Simulation summary

According to HSE06-D3(BJ)//r2SCAN+rVV10, the reaction H2(g) → H* + H* (dissociative adsorption; H goes to the N rest atom and H to the In adatom) at an adatom and the nearest rest atom (bare In and bare N) on clean InN(000$\bar{1}$) surface with indium adatoms in a (2×2) arrangement (1.30 nm² cell) (remark: r2SCAN+rVV10 missed its lab check on barriers) has an energy barrier measured from the adsorbed state of 0.25 eV, a TS energy vs. separated reactants of 0.11 eV and a reverse barrier height E$_b$,rev of 3.09 eV.
At the GGA-PBEsol level, the band of the bend of SiH bonded to three Si (4 modes per cell) beside the reacting site before the step Ga(CH3)3(g) → Ga(CH3)2* + CH3* (at two bonded surface atoms (bare Si and bare Si)) on otherwise H-saturated Si(110) surface (1.3 nm² cell) (remark: not checked against measurements) shows an IR intensity per cell with the field normal to the surface of 1.3 km/mol.
At the harmonic transition-state theory on optB88-vdW//rev-vdW-DF2 level, the reaction Al(C2H5)2(Cp)* → Al(C2H5)(Cp)* + C$_2$H$_5$* on Al/Ru-terminated RuAl(110) (remark: the same calculation in rev-vdW-DF2 missed its lab check on barriers; an adsorbate's ring lies on the surface, and has nearly left its metal) shows a lg(k$_{fwd}$/s⁻¹) at 200 °C of 12.0, a lg(k$_{fwd}$/s⁻¹) at 300 °C of 12.2, a lg(k$_{fwd}$/s⁻¹) at 400 °C of 12.4 and a log10 of the reverse rate constant in s⁻¹ at 300 °C, per site at unit coverages of 10.1.
At the harmonic transition-state theory on r2SCAN+rVV10//rev-vdW-DF2 level, CH$_2$N* dissociation to HCN* + H* on the CoSi$_2$(110) surface exposing both Co and Si (remark: the same calculation in rev-vdW-DF2 missed its lab check on barriers) shows a lg(k$_{fwd}$/s⁻¹) at 200 °C of 2.2, a lg(k$_{fwd}$/s⁻¹) at 300 °C of 4.1, a lg(k$_{fwd}$/s⁻¹) at 400 °C of 5.4 and a log10 of the reverse rate constant in s⁻¹ at 300 °C, per site at unit coverages of 5.1.
According to PBEsol on r2SCAN+rVV10 geometries, a shorted capacitor of polar (Pca21) HfO2 (001) between Ti-ended TiN(111) electrodes (8 cation planes thick, rock-salt TiN strained to fit the film, abrupt single-domain model, polarization counted from cubic fluorite, with 1/2 O added and 1/2 H added for each outermost cation at its top interface, polarized away from the top interface) (remark: not checked against measurements) has an electron barrier shift ΔΦ$_e$ at the upper interface (nonstoichiometric minus stoichiometric) of -0.02 eV.
At the DD-r2SCAN level, a defect pair of a silicon-for-gallium substitution and a silicon-for-arsenic substitution in zinc-blende GaAs in No. 216 (in its lowest form at each charge) shows a minimum principal component of the elastic dipole tensor for q = 0 (positive = expansive) of -2.4 eV, an intermediate eigenvalue of the elastic dipole tensor in charge state 0 (positive for lattice expansion) of -2.1 eV and a largest principal value of the elastic dipole tensor in charge state 0 (positive for lattice expansion) of -2.1 eV.
According to r2SCAN on HSE06 geometries, a calcium-for-gallium substitution in monoclinic Ga$_2$O$_3$ (charge +1, spin 1, on the Ga site with 6 O at a mean 2.00 Å, about C1 symmetry, nucleus: Ca with 6 O at 2.16 to 2.31 Å, part of the defect, 2.31 Å from the atom with the most spin) has a calcium-43 NQCC of -3.18 MHz and a Voronoi spin population of the atom of -0.004 electrons.
According to HSE06 hybrid DFT, a defect pair of a lanthanum-for-hafnium substitution and an aluminum-for-silicon substitution in HfSiO$_4$ in No. 141 (charge -1, spin 1/2, about C1 symmetry, nucleus: O with 1 Al at 1.75 Å and 2 Hf at 2.05 to 2.80 Å, with the most spin) has an isotropic ¹⁷O hyperfine constant A$_{iso}$ of -41.9 MHz, a ¹⁷O dipolar hyperfine coupling T (A∥ = a$_{iso}$ + 2T) of -112 MHz, a C$_Q$(¹⁷O) of -13.2 MHz, a quadrupolar asymmetry parameter η$_Q$ of 0.34, a Voronoi spin population of the atom of 0.714 electrons and an integrated s spin density inside the atomic PAW sphere of 0.010 electrons.
According to HSE06 hybrid DFT, a defect pair of a manganese-for-gallium substitution and an arsenic-for-nitrogen substitution in wurtzite GaN in No. 186 (charge 0, spin 2, about C3v symmetry, nucleus: Ga with 4 N at 1.92 to 1.96 Å, 3.26 Å from the atom with the most spin, mean of 6 alike) has a ⁶⁹Ga quadrupole coupling constant of -8.62 MHz, a quadrupolar asymmetry parameter η$_Q$ of 0.69, a Voronoi spin population of the atom of 0.009 electrons, an integrated s spin density inside the atomic PAW sphere of 0.004 electrons, a l = 1 component of the spin population in the atom's PAW sphere of 0.005 electrons and a d-orbital spin population in the atom's PAW sphere of 0.003 electrons.
At the HSE06 (relaxed in HSE06) level, the fluorine-on-oxygen substitutional defect in InGaZnO$_4$ (amorphous, 270 K/ps cooling) (at an O site originally bonded to Zn at 1.87 Å, Zn at 1.98 Å, In at 2.08 Å, In at 2.22 Å) (remark: a learned potential made the glass; not checked against measurements; one site in one model) shows a Fermi level, counted upwards from the conduction band minimum, at which the ion takes two electrons and parts into a neutral O vacancy and a distant ion (charge +1) of 0.67 eV.
According to BEEF-vdW on rev-vdW-DF2 geometries, an ordered monolayer of the carboxylic acid C7HF5O2 (R-COOH → RCOO* + H*, R = pentafluorophenyl, H* on a surface anion) on clean monoclinic HfO$_2$($\bar{1}$11) (2.29 molecules per nm², 1 per cell) (remark: not checked against measurements) has a reaction energy per molecule relative to the uncoated surface and gas-phase molecules (negative = favorable) of -2.50 eV.
According to HSE06 on r2SCAN geometries, an O atom (bonded to 2 In and 1 Ga; to 1 In and 2 Ga without the defect; 2.95 Å from the defect) at an O vacancy (charge 0; the missing O was bonded to 1 In and 2 Ga; nearest metals Ga at 1.4 Å, In at 2.0 Å, Ga at 2.7 Å, Ga at 2.9 Å and Ga at 3.3 Å) in amorphous In-Ga-O with In:Ga = 1:5 (remark: such values missed their lab check; a learned potential made the glass) has an electric quadrupole coupling constant C_Q of the O-17 nucleus of 3.93 MHz.
At the r2SCAN meta-GGA level, a defect pair of a silicon-for-yttrium substitution and a nitrogen-for-oxygen substitution in bixbyite Y$_2$O$_3$ (charge +2, on the Y site with 6 O at 2.25 to 2.33 Å) (remark: such values missed their lab check, which had only other elements) shows an initial-state Y 3d core-level binding energy shift relative to the pristine crystal for an atom 2.8 Å from the defect center of 0.47 eV, an initial-state Y 3d core-level binding energy shift relative to the pristine crystal for an atom 3.0 Å from the defect center of 0.67 eV, an initial-state Y 3d core-level binding energy shift relative to the pristine crystal for an atom 3.2 Å from the defect center of 0.83 eV, an initial-state Y 3d core-level binding energy shift relative to the pristine crystal for an atom 3.7 Å from the defect center of 0.68 eV, an initial-state Y 3d core-level binding energy shift relative to the pristine crystal for an atom 3.8 Å from the defect center of 1.03 eV and an initial-state Y 3d core-level binding energy shift relative to the pristine crystal for an atom 3.9 Å from the defect center of 0.71 eV.
At the GGA-PBEsol level, Mg solute at the Σ13 (510)/[001] symmetrical tilt grain boundary of fcc Al (one solute atom per 1.22 nm²) (remark: only its sign in r2SCAN was checked against measurements) shows a Rice-Wang change in cleavage work per impurity atom (negative when embrittling), impurity at its minimum-energy site on either cleaved surface of 0.17 eV.
According to r2SCAN-D4//ωB97X-D3(BJ), the gas-phase protolysis Sn(CH3)2F2 + HF → Sn(CH3)F3 + CH4 (remark: the same calculation in ωB97M-V missed its lab check on activation energies) has an enthalpy of activation at 298 K (singlet pathway, from separated reactants) of 69.9 kJ mol⁻¹.
According to GGA-PBEsol, the band of the Si-O stretch of O bonded to Hf and Si (mixed with the Hf-O stretch of O bonded to Hf and Si; one mode per cell) at the reacting site before the step O-HfBr3* + H2O → O-HfBr2(OH)* + HBr (earlier: HfBr4 binds at O-H and loses Br as HBr) on hydroxylated α-cristobalite SiO$_2$(101) (single silanols, 4.9 OH/nm²) (1.6 nm² cell) (remark: such values missed their lab check in r2SCAN+rVV10) has a harmonic wavenumber of 1004 cm-1.
At the RPBE//rev-vdW-DF2 level, the reaction NiCp(NO)(g) + HCHO(g) → Ni(s) + 5/2 C2H2(g) + CO(g) + H2(g) + NO(g) (remark: this method missed its lab check, putting depositions too far uphill) shows a reaction energy without zero-point or thermal corrections of 6.19 eV, a reaction free energy at 200 °C with each gas at 1 bar of 3.16 eV, a reaction free energy at 300 °C with each gas at 1 bar of 2.62 eV and a reaction free energy at 400 °C with each gas at 1 bar of 2.07 eV.
At the rev-vdW-DF2 level, a 4-atom iron cluster supported on β-Si$_3$N$_4$(10$\bar{1}$0) bearing 4.5 NH$_2$ and 4.5 NH per square nanometre (lowest form found, unreacted with the surface) (remark: the same calculation in r2SCAN+rVV10 missed its lab check; an atom lies within the surface; rests on an intact structure that is metastable against reacting with the surface) shows an energy per atom relative to the bulk metal of 2.21 eV, an E$_b$ = (E$_{slab}$ + n E$_{atom}$ − E$_{cluster}$/slab)/n of 2.82 eV and a ΔE of fission into supported clusters of size 2 and 2 of 3.00 eV.
According to DFT-LDA, polar orthorhombic (Pca21) ZrO2 with Zn on 3.12% of the cation sites and compensating vacancies on 1.56% of the O sites (clamped to the polar phase's (111) plane at +2% biaxial strain, in its own lowest orientation, one quasi-random Zr31ZnO63 cell) (remark: not checked against measurements) has a total energy relative to the ferroelectric orthorhombic (Pca2_1) film of 0.0 meV per formula unit.
According to r2SCAN meta-GGA, an O atom (bonded to 1 In and 2 Ga; 3.93 Å from the defect) at an O vacancy (charge +2; the missing O was bonded to 1 In and 2 Ga; nearest metals In at 1.9 Å, Ga at 2.2 Å, Ga at 2.7 Å, Ga at 3.4 Å and Ga at 3.5 Å) in non-crystalline In–Ga–Zn oxide with [In]:[Ga]:[Zn] = 3:2:1 (remark: not checked against measurements; a learned potential made the glass; includes a lasting rearrangement of the glass; without the cell's charged background, about 0.2 eV higher per unit of positive charge; with the core hole its sign may differ) has an initial-state chemical shift of the O 1s binding energy from its mean in the defect-free film of -0.65 eV and a ΔE$_B$(O 1s, initial state) with respect to the same site in the defect-free cell of -0.62 eV.
At the r2SCAN+rVV10 level, a 6-atom Ru cluster on fluorinated α-Al2O3(0001), with 15.3 bridging F per nm² (lowest form found, unreacted with the surface) (remark: this method missed its lab check) shows a binding energy per atom relative to isolated adatoms (positive = bound) of 3.14 eV, a ΔE for detaching one adatom to infinite separation on the surface of 4.57 eV, an energy per atom relative to the bulk metal of 3.36 eV, an E$_b$ = (E$_{slab}$ + n E$_{atom}$ − E$_{cluster}$/slab)/n of 3.31 eV, a ΔE of fission into supported clusters of size 4 and 2 of 5.79 eV and a ΔE of fission into supported clusters of size 3 and 3 of 5.74 eV.
According to PBEsol ΔSCF on HSE06 geometries, an O atom (bonded to 2 Al at 1.83 to 1.85 Å and 1 Ga at 2.02 Å; 4.4 Å from the defect's centre; 1.0 Å into the amorphous Al2O3 from the interface) at an O vacancy (charge +2; 0.8 Å into the β-Ga2O3 from the interface) in a stack of amorphous Al$_2$O$_3$ film on a β-Ga$_2$O$_3$($\bar{2}$01) substrate (remark: atoms' shifts narrowly missed their lab check; one small model of the interface; the glass has partly ordered; includes a wider rearrangement of the stack) has an O 1s core-level shift (CLS) referenced to the same atom in the defect-free cell of 1.06 eV, an initial-state contribution to the O 1s core-level shift relative to the same atom without the defect of 1.15 eV and a final-state term of ΔE$_B$(O 1s) relative to the same atom in the defect-free model of -0.09 eV.
According to optB88-vdW//rev-vdW-DF2, the reaction Hf(MeCp)(NH2)* → Hf(MeCp)* + NH2* on Hf/N-terminated HfN(100) (remark: the same calculation in rev-vdW-DF2 missed its lab check) has an activation energy from the adsorbed reactant of 1.41 eV.
According to LDA + Landauer transport, Co_Sc at the Σ11 (113)[1$\bar{1}$0] STGB in L1₂ Al$_3$Sc (0.9 solute atoms per nm²) (remark: the same calculation in r2SCAN missed its lab check on pure metals' clean boundaries; the functionals differ widely on the added resistance; what a magnetic solute adds depends strongly on the functional; the functionals differ on the solute's moment; may not be converged; its magnetic state is unsure) has a spin-up channel area-specific resistance of 3.43 fΩ m² and a spin-down specific resistance of 3.43 fΩ m².
According to r2SCAN meta-GGA, a defect pair of a nitrogen-for-oxygen substitution and a gallium-for-zinc substitution in wurtzite ZnO (in its lowest form at each charge) (remark: not checked against measurements) has a relaxation volume ΔV$_{rel}$ of the 0 charge state of -0.3 Å^3, a slope of the defect formation energy versus biaxial strain in the (001) plane (tensile positive) for charge state 0 of 5 meV/%, a lowest slope of formation energy vs. tensile strain among defect orientations, uniaxial stress along [100], charge 0 of 1 meV/% and a strain derivative of the defect formation energy for uniaxial stress along [100] (tensile strain positive), charge state 0, maximum over defect orientations of 2 meV/%.
According to binary-encounter-Bethe (BEB) theory on G0W0 levels//ωB97X-D3(BJ), gaseous WF6(thf) (name: hexafluoro(tetrahydrofuran)tungsten) (remark: not checked against measurements) has a total electron ionization cross section at 100 eV of 22.9 Å², a total electron ionization cross section at 200 eV of 20.0 Å², a total electron ionization cross section at 500 eV of 12.8 Å² and a total electron ionization cross section at 1000 eV of 8.01 Å².
According to rev-vdW-DF2//r2SCAN+rVV10, the reaction N(surface) + O2(g) → 2 O(surface) + 1/2 N2(g) on initially bare cubic TaN(100), after replacing 7.8 N per nm² by 2 O each (0.77 nm² cell) (remark: not checked against measurements; a rebuilt layer, which a real surface needn't reach; r2SCAN+rVV10's magnetism here may be an artefact; the slab may be too thin; the starting surface has a lower form) has a coverage-averaged reaction energy, 0 → this coverage of -6.52 eV.
At the G0W0@ωB97X-D3(BJ)//ωB97X-D3(BJ) level, gaseous HfF(NMe2)3 (name: tris(dimethylamido)fluorohafnium) (remark: not checked against measurements) shows a binding energy of occupied level 7 counted down from the HOMO, degenerate levels counted once of 13.9 eV, a binding energy of occupied level 8 counted down from the HOMO, degenerate levels counted once of 14.1 eV, a binding energy of occupied level 9 counted down from the HOMO, degenerate levels counted once of 15.1 eV, a binding energy of occupied level 10 counted down from the HOMO, degenerate levels counted once of 15.5 eV, a binding energy of occupied level 11 counted down from the HOMO, degenerate levels counted once of 16.0 eV and a binding energy of occupied level 12 counted down from the HOMO, degenerate levels counted once of 19.9 eV.
At the harmonic transition-state theory on RPBE//rev-vdW-DF2 level, the reaction Ru(cyclo[CH2CHCHCHCHCH])(C6H6)* → Ru(C6H6)* + cyclo[CH2CHCHCHCHCH]* on Ru(10-15) (remark: an adsorbate's ring lies on the surface, and has nearly left its metal) shows a lg(k$_{fwd}$/s⁻¹) at 200 °C of 10.1, a lg(k$_{fwd}$/s⁻¹) at 300 °C of 10.7 and a lg(k$_{fwd}$/s⁻¹) at 400 °C of 11.1.
According to DD-RSH-CAM, Gd on Ba's site in tetragonal BaTiO3 in P4mm (remark: the perfect host is probably unstable at 0 K; this method missed its lab check on levels) has a zero-phonon line (ZPL) for hole capture at q = 0 of 3.67 eV, a reorganization energy for hole capture by the q = 0 defect of 1.07 eV, an average vibrational quantum for hole capture by a center of charge 0 of 84 meV, a lower bound on the HR factor for hole capture at charge 0 of 12.7, a classical barrier ΔE$_b$ for non-radiative hole capture in the 0 charge state of 1.57 eV and a PL peak position for radiative hole capture by the 0 charge state of 2.59 eV.
According to HSE06 hybrid DFT, Ga on Si's site near the interface of pseudomorphic Si0.75Ge0.25 on Si(001) (2.1 Å into the Si0.75Ge0.25 from interface 1, at a site bonded to 4 Si) (remark: one site in one model; shallow levels aren't counted) has a stable charge state for E$_F$ from E$_V$ to E$_C$ in Si$_{0.75}$Ge$_{0.25}$ of -1 e.
At the ωB97M-V/SMD//B3LYP-D4 level, the reaction CH$_3$C(O)OOH + GeF(OH)(GeH$_3$)$_2$ → CH$_3$COOH + GeF(OH)(GeH$_3$)(OGeH$_3$) in aqueous solution (undissociated molecules at 1 mol/L in pure water, no explicit solvent) (remark: checked against only a few measurements) shows a reaction Gibbs energy Δ$_r$G at 25 °C of -379.2 kJ mol⁻¹ and a Δ$_r$E (electronic) of -385.7 kJ mol⁻¹.